DFT results

r2SCAN meta-GGA predicts that TaNb6Rh2 (C2/m) has a D(EF) of 0.72 per eV per atom.
r2SCAN meta-GGA gives Sc5CoIr4 (P4/mmm) a D(EF) of 0.22 per eV per atom.
r2SCAN meta-GGA predicts that Sr3Mg3Ag8 (Immm) has a D(EF) of 0.38 per eV per atom.
r2SCAN meta-GGA predicts that TiNbMo2 (Fm-3m) has a D(EF) of 1.13 per eV per atom.
r2SCAN meta-GGA gives La2IrPt (P21/m) a D(EF) of 0.48 per eV per atom.
r2SCAN+rVV10 predicts that Ba3Sc2Bi4 (C2/m) has a D(EF) of 0.19 per eV per atom.
r2SCAN meta-GGA predicts that Sc6CrTe2 (P-62m) has a D(EF) of 0.64 per eV per atom.
r2SCAN meta-GGA predicts that Ti12Sn3Sb (Pmmm) has a D(EF) of 0.79 per eV per atom.
r2SCAN meta-GGA gives CaPdIn2 (Cmcm) a D(EF) of 0.39 per eV per atom.
r2SCAN meta-GGA gives Sr3Zn2Ge4 (C2/m) a D(EF) of 0.19 per eV per atom.
r2SCAN meta-GGA gives Pd6Zn5Si (Immm) a D(EF) of 0.35 per eV per atom.
r2SCAN+rVV10 gives Tl3Mn2HfSe6 (C2/m) a D(EF) of 0.32 per eV per atom.
r2SCAN meta-GGA gives CsSrRhO3 (C2/m) a D(EF) of 0.30 per eV per atom.
r2SCAN meta-GGA gives Y3IrGa3Si2 (P-62m) a D(EF) of 0.22 per eV per atom.
r2SCAN meta-GGA predicts that ScZrGe (I4/mmm) has a D(EF) of 0.90 per eV per atom.
r2SCAN meta-GGA gives La3NiSn2 (Pnma) a D(EF) of 0.37 per eV per atom.
r2SCAN meta-GGA predicts that AuCu3-type TbTl3 has a D(EF) of 0.47 per eV per atom.
r2SCAN+rVV10 predicts that Y3ScC2 (C2/m) has a D(EF) of 0.41 per eV per atom.
r2SCAN meta-GGA gives SrAu2In2 (Pnma) a D(EF) of 0.43 per eV per atom.
r2SCAN meta-GGA predicts that Ca5Ag2Au (I4/mcm) has a D(EF) of 0.64 per eV per atom.
r2SCAN meta-GGA predicts that HfTiMnIn (P4mm) has a D(EF) of 0.55 per eV per atom.
r2SCAN meta-GGA predicts that PdGaAl (I4mm) has a D(EF) of 0.22 per eV per atom.
r2SCAN meta-GGA gives Sc2MgNi2 (P4/mbm) a D(EF) of 0.85 per eV per atom.
r2SCAN meta-GGA predicts that Y2HfPd9 (P4/mmm) has a D(EF) of 0.24 per eV per atom.
r2SCAN meta-GGA predicts that LaY15Sc4 (P4/mmm) has a D(EF) of 0.92 per eV per atom.
r2SCAN+U predicts that RbK2PuI8 (P-1) has a D(EF) of 0.37 per eV per atom.
r2SCAN+rVV10 predicts that Tl6ReCl12 (R-3) has a D(EF) of 0.44 per eV per atom.
r2SCAN meta-GGA predicts that ZrRh5P (P4/mmm) has a D(EF) of 0.53 per eV per atom.
r2SCAN meta-GGA gives Ti4RuCu (P4/mmm) a D(EF) of 0.63 per eV per atom.
r2SCAN meta-GGA predicts that MgPdCu (Cm) has a D(EF) of 0.23 per eV per atom.
r2SCAN+U predicts that Rb2Co3AcF12 (R-3) has a D(EF) of 0.29 per eV per atom.
r2SCAN meta-GGA gives Sc4CoIr2Zn (R-3m) a D(EF) of 0.38 per eV per atom.